DFT results

Within r2SCAN + SOC, monoclinic C12H17NO4 (C2/c) is found to have a valence spin splitting of 0.00 meV, a valence spin splitting coefficient α of 0.00 eV Å, a conduction spin splitting of 0.00 meV and a conduction spin splitting coefficient α of 0.00 eV Å. CeO(SeO4) (C2/c) was studied in r2SCAN + SOC, where its valence spin splitting equals 0.00 meV, its valence spin splitting coefficient α equals 0.00 eV Å, its conduction spin splitting equals 0.00 meV and its conduction spin splitting coefficient α equals 0.00 eV Å. Within r2SCAN + SOC, Ba2Pa(SH)S4 (Cmc21) is found to have a valence spin splitting of 0.00 meV and a conduction spin splitting of 0.00 meV. orthorhombic BaWO4 (Cmcm) was studied in r2SCAN + SOC, where its valence spin splitting equals 0.00 meV, its valence spin splitting coefficient α equals 0.00 eV Å, its conduction spin splitting equals 0.00 meV and its conduction spin splitting coefficient α equals 0.00 eV Å. monoclinic KC4O2F2 (P2/c) was studied in r2SCAN + SOC, where its valence spin splitting equals 0.00 meV, its valence spin splitting coefficient α equals 0.00 eV Å, its conduction spin splitting equals 0.00 meV and its conduction spin splitting coefficient α equals 0.00 eV Å. Within r2SCAN + SOC, tetragonal CdThV2O8 (I-4m2) is found to have a valence spin splitting of 0.00 meV and a conduction spin splitting of 0.00 meV. orthorhombic Rb2AuBr (Cmcm) was studied in r2SCAN + SOC, where its valence spin splitting equals 0.00 meV, its valence spin splitting coefficient α equals 0.00 eV Å, its conduction spin splitting equals 0.00 meV and its conduction spin splitting coefficient α equals 0.00 eV Å. orthorhombic KTl3Cl4 (Cmmm) was studied in r2SCAN + SOC, where its valence spin splitting equals 0.00 meV, its valence spin splitting coefficient α equals 0.00 eV Å, its conduction spin splitting equals 0.00 meV and its conduction spin splitting coefficient α equals 0.00 eV Å. Ca2AlTaO6 (P4mm) was studied in r2SCAN + SOC, where its valence spin splitting equals 0.00 meV and its conduction spin splitting equals 0.00 meV. hexagonal Al5C3N (P63/mmc) was studied in r2SCAN + SOC, where its valence spin splitting equals 0.00 meV, its valence spin splitting coefficient α equals 0.00 eV Å, its conduction spin splitting equals 0.00 meV and its conduction spin splitting coefficient α equals 0.00 eV Å. monoclinic Ba3As2P4O16 (C2/c) was studied in r2SCAN + SOC, where its valence spin splitting equals 0.00 meV, its valence spin splitting coefficient α equals 0.00 eV Å, its conduction spin splitting equals 0.00 meV and its conduction spin splitting coefficient α equals 0.00 eV Å. Within r2SCAN + SOC, triclinic C20H14N6PdS4 (P-1) is found to have a valence spin splitting of 0.00 meV, a valence spin splitting coefficient α of 0.00 eV Å, a conduction spin splitting of 0.00 meV and a conduction spin splitting coefficient α of 0.00 eV Å. Within r2SCAN + SOC, triclinic NaHg2Cl5 (P1) is found to have a valence spin splitting of 7 meV and a conduction spin splitting of 0.00 meV. trigonal ordered Rb0.5K0.5ZnAs (P-3m1) was studied in r2SCAN + SOC, where its valence spin splitting equals 0.00 meV, its valence spin splitting coefficient α equals 0.00 eV Å, its conduction spin splitting equals 0.00 meV and its conduction spin splitting coefficient α equals 0.00 eV Å. orthorhombic CsHg2F5 (Immm) was studied in r2SCAN + SOC, where its valence spin splitting equals 0.00 meV, its valence spin splitting coefficient α equals 0.00 eV Å, its conduction spin splitting equals 0.00 meV and its conduction spin splitting coefficient α equals 0.00 eV Å. monoclinic Th(SO4)(TeO3) (P21/c) was studied in r2SCAN + SOC, where its valence spin splitting equals 0.00 meV, its valence spin splitting coefficient α equals 0.00 eV Å, its conduction spin splitting equals 0.00 meV and its conduction spin splitting coefficient α equals 0.00 eV Å. Within r2SCAN + SOC, monoclinic Ba2ScCl7 (P21/c) is found to have a valence spin splitting of 0.00 meV, a valence spin splitting coefficient α of 0.00 eV Å, a conduction spin splitting of 0.00 meV and a conduction spin splitting coefficient α of 0.00 eV Å. monoclinic SrVN2 (P21/c) was studied in r2SCAN + SOC, where its valence spin splitting equals 0.00 meV, its valence spin splitting coefficient α equals 0.00 eV Å, its conduction spin splitting equals 0.00 meV and its conduction spin splitting coefficient α equals 0.00 eV Å. orthorhombic SbAsTe3 (Pnma) was studied in r2SCAN + SOC, where its valence spin splitting equals 0.00 meV, its valence spin splitting coefficient α equals 0.00 eV Å, its conduction spin splitting equals 0.00 meV and its conduction spin splitting coefficient α equals 0.00 eV Å. monoclinic RbNbOI4 (C2) was studied in r2SCAN + SOC, where its valence spin splitting equals 59 meV, its valence spin splitting coefficient α equals 0.71 eV Å, its conduction spin splitting equals 11 meV and its conduction spin splitting coefficient α equals 0.10 eV Å. Within r2SCAN + SOC, orthorhombic MgCl2·4H2O (Pbcn) is found to have a valence spin splitting of 0.00 meV, a valence spin splitting coefficient α of 0.00 eV Å, a conduction spin splitting of 0.00 meV and a conduction spin splitting coefficient α of 0.00 eV Å. monoclinic Cs3TlBr4 (P2/c) was studied in r2SCAN + SOC, where its valence spin splitting equals 0.00 meV, its valence spin splitting coefficient α equals 0.00 eV Å, its conduction spin splitting equals 0.00 meV and its conduction spin splitting coefficient α equals 0.00 eV Å. Within r2SCAN + SOC, CdZn3O4 (Pmn21) is found to have a valence spin splitting of 0.00 meV and a conduction spin splitting of 0.00 meV. Within r2SCAN + SOC, monoclinic KNa2Tl3F6 (C2/m) is found to have a valence spin splitting of 0.00 meV, a valence spin splitting coefficient α of 0.00 eV Å, a conduction spin splitting of 0.00 meV and a conduction spin splitting coefficient α of 0.00 eV Å. triclinic ScPSe2S2 (P-1) was studied in r2SCAN + SOC, where its valence spin splitting equals 0.00 meV, its valence spin splitting coefficient α equals 0.00 eV Å, its conduction spin splitting equals 0.00 meV and its conduction spin splitting coefficient α equals 0.00 eV Å. Na3WN3 (Cc) was studied in r2SCAN + SOC, where its valence spin splitting equals 0.00 meV, its conduction spin splitting equals 0.00 meV and its conduction spin splitting coefficient α equals 0.05 eV Å. La3Y13O24 (C2) was studied in r2SCAN + SOC, where its valence spin splitting equals 10 meV and its conduction spin splitting equals 0.00 meV. Within r2SCAN + SOC, SrAgAsO4 (Cmcm) is found to have a valence spin splitting of 0.00 meV, a valence spin splitting coefficient α of 0.00 eV Å, a conduction spin splitting of 0.00 meV and a conduction spin splitting coefficient α of 0.00 eV Å. monoclinic C12H9I2N3Pb (Cc) was studied in r2SCAN + SOC, where its valence spin splitting equals 7 meV, its valence spin splitting coefficient α equals 0.13 eV Å and its conduction spin splitting equals 3 meV. trigonal Ga2TiF6 (P-3m1) was studied in r2SCAN + SOC, where its valence spin splitting equals 0.00 meV, its valence spin splitting coefficient α equals 0.00 eV Å, its conduction spin splitting equals 0.00 meV and its conduction spin splitting coefficient α equals 0.00 eV Å. Within r2SCAN + SOC, CsNaSe (P4/nmm) is found to have a valence spin splitting of 0.00 meV, a valence spin splitting coefficient α of 0.00 eV Å, a conduction spin splitting of 0.00 meV and a conduction spin splitting coefficient α of 0.00 eV Å. Within r2SCAN + SOC, La2AgCuO2Se2 (P-4m2) is found to have a valence spin splitting of 0.00 meV and a conduction spin splitting of 0.00 meV.